{"compound": "rhombohedral ordered PbZr0.5Ti0.5O3", "space_group": "R3m", "system": "tin on the zirconium site", "method": "r2SCAN meta-GGA", "remark": "this charge state isn't settled", "distance from the Sn atom to its nearest neighbour, O (charge +1) [Å]": 2.02, "displacement of the Sn atom from the lattice site (charge +1) [Å]": 0.15, "distance from the Sn atom to its nearest neighbour, O (charge 0) [Å]": 2.03, "displacement of the Sn atom from the lattice site (charge 0) [Å]": 0.11, "distance from the Sn atom to its nearest neighbour, O (charge -2) [Å]": 2.20, "displacement of the Sn atom from the lattice site (charge -2) [Å]": 0.19}
{"compound": "corundum (aluminum oxide)", "system": "tin on the aluminum site", "method": "DD-RSH-CAM", "distance from the Sn atom to its nearest neighbour, O (charge +1) [Å]": 1.96, "displacement of the Sn atom from the lattice site (charge +1) [Å]": 0.05, "distance from the Sn atom to its nearest neighbour, O (charge -1) [Å]": 2.14, "displacement of the Sn atom from the lattice site (charge -1) [Å]": 0.41}
{"compound": "macedonite (PTO)", "system": "tin on the titanium site", "method": "DD-RSH-CAM", "remark": "this charge state isn't settled", "distance from the Sn atom to its nearest neighbour, O (charge +2) [Å]": 1.98, "displacement of the Sn atom from the lattice site (charge +2) [Å]": 0.17, "distance from the Sn atom to its nearest neighbour, O (charge 0) [Å]": 1.95, "displacement of the Sn atom from the lattice site (charge 0) [Å]": 0.04}
{"compound": "orthorhombic hafnia", "space_group": "Pca2_1", "system": "tin on the hafnium site", "method": "r2SCAN meta-GGA", "remark": "this charge state isn't settled", "distance from the Sn atom to its nearest neighbour, O (charge +2) [Å]": 2.01, "displacement of the Sn atom from the lattice site (charge +2) [Å]": 0.18}
{"compound": "cubic cerium dioxide", "system": "tin on the cerium site", "method": "DD-RSH-CAM", "remark": "this charge state isn't settled", "distance from the Sn atom to its nearest neighbour, O (charge +4) [Å]": 2.01, "displacement of the Sn atom from the lattice site (charge +4) [Å]": 0.57, "distance from the Sn atom to its nearest neighbour, O (charge +3) [Å]": 2.06, "displacement of the Sn atom from the lattice site (charge +3) [Å]": 0.45, "distance from the Sn atom to its nearest neighbour, O (charge +2) [Å]": 2.08, "displacement of the Sn atom from the lattice site (charge +2) [Å]": 0.35}
{"compound": "alpha-quartz SiO2", "space_group": "P3221", "system": "Sn on Si's site", "method": "r2SCAN meta-GGA", "distance from the Sn atom to its nearest neighbour, O (charge -2) [Å]": 2.08, "displacement of the Sn atom from the lattice site (charge -2) [Å]": 0.60}
{"compound": "B-niobium(V) oxide", "space_group": "C2/c", "system": "tin on the niobium site", "method": "DD-RSH-CAM", "distance from the Sn atom to its nearest neighbour, O (charge +1) [Å]": 1.93, "displacement of the Sn atom from the lattice site (charge +1) [Å]": 0.23, "distance from the Sn atom to its nearest neighbour, O (charge 0) [Å]": 2.00, "displacement of the Sn atom from the lattice site (charge 0) [Å]": 0.21, "distance from the Sn atom to its nearest neighbour, O (charge -1) [Å]": 1.97, "displacement of the Sn atom from the lattice site (charge -1) [Å]": 0.12}